First-principles data

1. bilayer of H-MoSTe (Te-Mo-S from the bottom) on WSe2 in AbA BcB stacking, anion positions in capital letters, lowest plane first, strained to remove the lattice mismatch: r2SCAN+rVV10 (remark: not checked against measurements) interlayer spacing d (between the facing atomic planes) 3.521 angstrom, electrostatic potential step Δφ across the slab (vacuum above minus below) -1486.2 mV, ω<sub>shear</sub> (rigid layers) 13.3 cm^-1, interlayer breathing frequency ω<sub>LB</sub> in the rigid-layer model 25.7 cm^-1, Δn<sub>e</sub> transferred from the lower to the upper layer -1.96 ×10¹² cm⁻²